- MnP-type NiSi: vdW-DF-C09 density of states within about 0.2 eV of the Fermi level 0.258 states/eV per atom